Calculated properties

Crystal  Symmetry  Case  Theory  Remark  Result
cubic lanthanum sesquioxide  No. 206  interstitial Ar (Ar_i)  r2SCAN meta-GGA  the guest may have taken a host atom's site  Bader charge on Ar for defect charge state q = +2 -0.04 e
magnesium aluminium oxide spinel  No. 227  interstitial Ar (Ar_i)  r2SCAN meta-GGA  the guest may have taken a host atom's site; this charge state isn't settled  Bader charge on Ar for defect charge state q = +3 -0.08 e